DFT results

Calculations on Ag2 Ge1 Hg1 S3 Se1 [No. 31] with HSE06 hybrid DFT yield a calculated minimum direct band gap of 1.10 eV. With HSE06 hybrid DFT, we obtain for F5 Sb1 [No. 15] a calculated minimum direct band gap of 6.10 eV and a calculated E_g^SOC of 5.98 eV. When Al0.5In0.5N (alloy, wurtzite, P63mc) is measured, the optical gap is 2.56 eV (film, sputtered on sapphire, degenerate n-type 10^20-10^21 cm-3, Burstein-Moss shifted). With HSE06 hybrid DFT, we obtain for Al1 In1 N2 [No. 26] a calculated minimum direct band gap of 2.56 eV, a calculated E_g^SOC of 2.56 eV, a ρ of 5.56 g/cm³ and a decomposition energy (negative if stable) of 78 meV/atom. Calculations on natroxalate (Na2C2O4) with HSE06 hybrid DFT yield a calculated minimum direct band gap of 5.14 eV. Calculations on Mn2 P2 Sr1 [No. 139] with r2SCANh yield a calculated minimum direct band gap of 1.46 eV, a ρ of 4.22 g/cm³ and a decomposition energy (negative if stable) of 23 meV/atom. Calculations on Ca3 O12 Si3 Y2 [No. 62] with HSE06 hybrid DFT yield a calculated minimum direct band gap of 6.50 eV. With HSE06 hybrid DFT, we obtain for Bi2FeGaO6 [P1] a calculated minimum direct band gap of 3.23 eV. With HSE06 hybrid DFT, we obtain for Bi1 Br1 O2 Sn1 [No. 107] a calculated minimum direct band gap of 2.51 eV. Calculations on Al1 Ga1 Te2 [No. 187] with HSE06 hybrid DFT yield a calculated minimum direct band gap of 1.88 eV and a calculated E_g^SOC of 1.36 eV. Experimentally, Ge (P43212) has a density of 5880 kg/m³ (γ, tP12, metastable, decompressed from high pressure). With HSE06 hybrid DFT, we obtain for Ge-III a calculated minimum direct band gap of 0.97 eV, a calculated E_g^SOC of 0.93 eV, a ρ of 5.81 g/cm³ and a decomposition energy (negative if stable) of 167 meV/atom. Calculations on BaAg2O2 [I41/amd] with r2SCANh yield a calculated minimum direct band gap of 2.92 eV, a ρ of 6.92 g/cm³ and a decomposition energy (negative if stable) of -8 meV/atom. With HSE06 hybrid DFT, we obtain for Ba4MgSi2N6 [Fddd] a calculated minimum direct band gap of 2.75 eV, a ρ of 5.22 g/cm³ and a decomposition energy (negative if stable) of -17 meV/atom.